## LN-type zinc metatitanate, Mg atom occupying a Zn lattice site, on 1 of 8 sublattice sites
r²SCAN results
energy of substitution: -2.95 eV

## WMoS3Te (R3m), neutral Te-on-Mo antisite defect, 54-atom simulation cell, with respect to the elemental phases
r2SCAN+D3(BJ) results
E_form: 5.41 eV